Crystal, Symmetry, System, Theory, Remark, Result
a-Ga-Zn-O (cation ratio Ga:Zn = 1:5), -, "O atom (bonded to 1 Ga and 3 Zn; 2.80 Å from the defect) at an O vacancy with one H 2.4 Å away (charge -1; as H on metal; the missing O was bonded to 4 Zn; the metals nearest to the vacant site are Zn at 1.6 Å, Zn at 1.6 Å, Zn at 1.8 Å, Zn at 2.3 Å and Zn at 3.2 Å)", r2SCAN meta-GGA, "such values missed their lab check; a learned potential made the glass; the structure isn't a minimum in HSE06; it may ionize in a larger cell; metals trap two of the electrons, and in HSE06 such forms are almost never as stable as charge +1; the sign means little, as η is near 1", quadrupole coupling C_Q of ¹⁷O -2.74 MHz; field-gradient asymmetry η 0.94
"reaction of WF6 gas with 3 HCHO gas to form solid tungsten, 3 CO(g) and 6 HF(g)", -, -, optB88-vdW//rev-vdW-DF2, "this method missed its lab check, putting depositions too far uphill", electronic reaction energy 4.34 eV; reaction free energy with each gas at 1 bar (200 °C) 0.83 eV; reaction free energy with each gas at 1 bar (300 °C) 0.14 eV; reaction free energy with each gas at 1 bar (400 °C) -0.56 eV
the gas-phase reaction InMe2(CF3) → InMe2 + CF3, -, -, a collision-limit estimate on ωB97M-V//PBE0-D3(BJ), not checked against measurements, log10 of an upper bound on the high-pressure rate constant in s⁻¹ (200 °C) -12.5; log10 of an upper bound on the high-pressure rate constant in s⁻¹ (300 °C) -7.1; log10 of an upper bound on the high-pressure rate constant in s⁻¹ (400 °C) -3.3
amorphous InGaZnO4 (bare surface), -, "one impact of a neutral 15 eV Ar atom, perpendicular incidence, aimed 0.1 Å off the highest In atom, path 1.69 Å from O (at the top) and 0.10 Å from In (1.2 Å below the top), substrate at 0 K, depths from the host's highest atom, positive downward, negative above", r2SCAN molecular dynamics, "one trajectory, not a mean; a learned potential made the glass", depth of the projectile (at 54.1 fs) -0.94 Å; depth of the projectile (at 66.8 fs) -1.46 Å; depth of the projectile (at 79.3 fs) -1.98 Å
amorphous Si3N4 slab bearing 4.3 NH2 and 4.3 NH per square nanometer of surface, -, "etch step (*N)2(*NH)SiF + HF(g) + HF(g) → (*N)2SiF2 + *NH2 + HF(g) (HF breaking the Si-N back bond (to *NH), with a second HF as the proton's relay), cleavage of the 1.70 Å bond of the Si initially coordinated by F at 1.61 Å and N at 1.70, 1.78 and 1.82 Å, cell area 1.16 nm²", r2SCAN+rVV10, "one patch of a glass that a learned potential made; one site of one small amorphous model; the surface is metastable, as it has a lower form", "highest occupied level of the slab (before the step, relative to vacuum) -4.74 eV; lowest unoccupied level of the slab (before the step, relative to vacuum) -0.89 eV"
reaction Al(Me-amd)Cl* → AlCl* + Me-amd* on Al/Cu-terminated η2-CuAl(001) (axes b < c < a), -, "Me-amd: N,N'-dimethylacetamidinate", RPBE//rev-vdW-DF2, this method puts whole depositions too far uphill, reaction energy (each species adsorbed separately) 0.23 eV
a-SnO2, -, "reaction Sn-O + H2O → Sn-OH + H-O of one molecule with one Sn-O bond, one representative bond, d(Sn–O) = 2.05 Å, forming ∠Sn–O–Sn = 102° and 130°, attacked Sn bound to 6 O, leaving O to 3 Sn", PBE0-D3(BJ) on r2SCAN+rVV10 geometries, the same calculation in r2SCAN+rVV10 missed its lab check on reaction energies; a learned potential made the glass; other bonds change too; the search is unsure in glasses with a metal; the attacked bond doesn't fully break; includes a lasting rearrangement of the glass, "reaction energy (from the free gas and the empty glass, negative if favourable) 0.21 eV"
BN, F-43m, "Mg on B's site, charge +1, spin 1, about C3v symmetry, nucleus: N with 4 B at 1.55 to 1.57 Å, 2.37 Å from the atom with the most spin, mean of 3 alike", PBEsol on HSE06 geometries, probably depends on the cell's size, isotropic ¹⁴N hyperfine coupling a 0.91 MHz; axial ¹⁴N hyperfine coupling b (A∥ = a + 2b) 1.07 MHz; quadrupole coupling eQVzz/h of ¹⁴N 0.29 MHz; net spin on the atom (in its Voronoi cell) 0.038 electrons
initially adsorbate-free Al(100) slab with F added at an areal density of 0.8 nm⁻², -, "recoil ejection of F from the surface, T = 0 K, cell area A = 1.27 nm², outward recoil ⊥ surface, outermost F bound to 2 substrate Al atoms", r2SCAN molecular dynamics, this method missed its lab check on differences between elements' cohesive energies; the fragment may still share charge with the slab where its flight was stopped, threshold recoil energy 5.77 eV; ratio of the threshold recoil energy to the frozen-atom removal energy 1.10
gas-phase TS for protolytic formation of Ti(PH2)F3 from TiF4 and PH3 with release of HF, -, on the S = 0 spin surface, ωB97X-D3(BJ), -, H-F distance (forming bond) 1.15 Å; H-F Mayer bond order (forming bond) 0.44
"single Al adatom on Si(100)-(2×1), with one OH and one H on each dimer, and every OH on the same side of the row", -, -, r2SCAN+rVV10, "this method missed its lab check on barriers; the adatom is only metastable, as it can react with the surface; a lower route may have been missed; may depend on the cell and k-mesh", hopping diffusion barrier in the easiest direction 0.622 eV
ruthenium monoaluminide (RuAl), "Pm-3m, cubic", "random substitution of aluminum by niobium, 6.1 defects per 100 lattice sites, i.e. 12% of the Al sublattice", GGA-PBEsol, -, shortest distance from Nb to the nearest Nb 3.07 Å; shortest distance from Nb to the nearest Al 2.92 Å; shortest distance from Nb to the nearest Ru 2.57 Å; shortest distance from Al to the nearest Al 2.91 Å; shortest distance from Al to the nearest Ru 2.54 Å; shortest distance from Ru to the nearest Ru 2.90 Å
fluorine substituting for oxygen in amorphous indium gallium oxide with In:Ga = 2:1, -, "parent site O, CN = 3: Ga (1.84 Å), In (2.11 Å), In (2.20 Å)", HSE06 (relaxed in HSE06), a learned potential made the glass; not checked against measurements; one site in one model, "Fermi level, counted upwards from the conduction band minimum, at which the ion takes two electrons and parts into a neutral O vacancy and a distant ion (charge +1) 0.98 eV"
amorphous In-Ga-Zn-O (In:Ga:Zn = 3:1:2), -, "O atom (bonded to 1 In, 1 Ga and 2 Zn; 3.87 Å from the defect) at interstitial H (charge -1; as H on metal; nearest metals Ga at 1.7 Å, In at 1.9 Å, In at 2.3 Å, Zn at 3.2 Å and Ga at 3.5 Å)", r2SCAN meta-GGA, "not checked against measurements; a learned potential made the glass; usually not the lowest form at this charge; without the cell's charged background, about 0.2 eV higher per unit of positive charge; with the core hole its sign may differ", initial-state O 1s binding-energy shift (relative to its element's mean in the defect-free film) 0.51 eV; initial-state O 1s binding-energy shift (relative to the same atom without the defect) 0.07 eV
bare Au(111), -, "band of the symmetric N-C stretch of CH3 bonded to N (one mode per cell) at the reacting site after the step SiMe3(NMe2) → SiMe3* + NMe2*, 1.2 nm² cell", rev-vdW-DF2, such values missed their lab check in r2SCAN+rVV10; the real surface's full reconstruction is left out; the product may have lower forms, harmonic wavenumber 891 cm-1
reaction 3 MoO2Cl2(g) + 4 N2H4(g) → Mo(s) + 2 MoOCl3(g) + 4 H2(g) + 4 N2(g) + 4 H2O(g), -, -, r2SCAN+rVV10//rev-vdW-DF2, "this method missed its lab check, putting depositions too far uphill", electronic reaction energy -0.23 eV; reaction free energy with each gas at 1 bar (200 °C) -6.11 eV; reaction free energy with each gas at 1 bar (300 °C) -7.08 eV; reaction free energy with each gas at 1 bar (400 °C) -8.07 eV